Calculated properties

Formula & Symmetry & System & Method & Remark & Result & observed \\
\hline
cesium fluoborate (CsBF$_4$) & Pnma & - & G0W0@r²SCAN (with r²SCAN's spin-orbit coupling added) & - & calculated least direct gap by G0W0 with spin-orbit coupling 13.13 eV; calculated excess of the least direct gap over the band gap by G0W0 with spin-orbit coupling 0.03 eV & - \\
ilmenite-type MnSnO3 & R-3 & u: Mn 4 & r²SCAN+U with 4 eV on Mn & - & overpotential of oxygen evolution 0.97 V; free energy of the step from OH to O 2.20 eV; free energy of adsorbed OH 1.45 eV & - \\
trigonal GST147 & P$\bar{3}$m1 & - & HSE06+D3 & - & calculated band gap 0.12 eV & GeSb4Te7 (amorphous): optical gap 0.5 eV (film, optical transmission) \\
BaSrTi2O6 & P4/mmm & neutral O vacancy, O-rich & r2SCAN meta-GGA & - & formation energy 4.74 eV & - \\
ordered In$_{0.5}$GaAl$_{0.5}$O$_3$ & Cm & - & HSE06 hybrid DFT & - & calculated least direct gap 4.17 eV; calculated band gap with spin-orbit coupling 4.07 eV; density 5.67 g/cm³; energy above competing phases 47 meV/atom & - \\
Sc$_4$V$_{23}$GaGe$_{24}$ & C2 & - & r2SCAN meta-GGA & - & largest atomic moment 0.53 μB; magnetisation 0.00 T; size of the spin polarisation at Fermi level 2 % & - \\
MgZr$_8$(331) slab & Cmcm & - & GGA-PBEsol & - & surface energy 1.65 J/m2 & - \\
NiCu$_2$ & P$\bar{3}$m1 & - & r²SCAN+rVV10 & the magnetic order is undecided & largest atomic moment 0.40 μB; magnetisation 0.00 T; size of the spin polarisation at Fermi level 0.00 %; lead of parallel spins over the best other order -1 meV per magnetic atom & - \\
Bi$_2$TeO$_6$ & Cmce & Sb-for-Te substitution & r²SCAN, against HSE06's band edges & - & defect's acceptor level, above the valence-band top 0.48 eV; defect's deepest level, from the nearer band edge 0.48 eV & - \\
Cu$_{16}$TaP$_{15}$N$_{32}$ & I$\bar{4}$ & - & r²SCANh & - & volume 9.7 Å³/atom & - \\
AZTS (Ag$_2$ZnSnS$_4$) & I$\bar{4}$2m & (103) surface & r2SCAN meta-GGA & - & surface energy 0.48 J/m2 & - \\
ZnGaPS & R3m & - & r²SCAN+rVV10 & - & calculated band gap 2.24 eV & - \\
Zr3WN6 & Ia-3 & ion: Cu, by: interstitial, directions: 1 & r²SCAN (on a learned potential's structures, which DFT didn't relax again where its forces were small, with any size correction from that potential's own relaxations) & here with no correction for the supercell's size & migration barrier for interstitial Cu along the easiest path 0.697 eV & - \\
Hf$_2$InN & P6$_3$/mmc & dilute solid solution of hydrogen & r2SCAN meta-GGA & - & heat of solution of H on N's site -0.15 eV; heat of solution of H on N's site at saturation 0.57 eV; change of volume by one atom of H on N's site 3.2 Å³ & - \\
Ti$_5$Al$_2$ & C2/m & - & r2SCAN meta-GGA & - & density 4.16 g/cm³; energy above competing phases 39 meV/atom; cohesive energy 4.65 eV/atom; states at Fermi level 0.69 per eV per atom & - \\
WC-type hafnium monosulfide(10$\bar{1}$1) slab & - & - & r2SCAN meta-GGA & on the Hf side of (10−11), next to Hf & barrier to splitting gaseous CH4 in r2SCAN 0.02 eV; barrier to splitting adsorbed CH4 in r2SCAN 0.30 eV; transition-state energy for splitting CH4 in r2SCAN 0.02 eV; energy of CH4's fragments side by side in r2SCAN -2.42 eV & - \\